First-principles data

rock salt AlN with B on 16.7% of the cation sites, stress-free, one quasi-random Al40B8N48 cell by r2SCAN+rVV10 → effective number of nearest neighbors of Al 5.6, mean interatomic distance from Al to its bonded neighbors 2.008 Å, effective number of nearest neighbors of B 2.9, mean interatomic distance from B to its bonded neighbors 1.488 Å, effective number of nearest neighbors of N 3.7, mean interatomic distance from N to its bonded neighbors 1.786 Å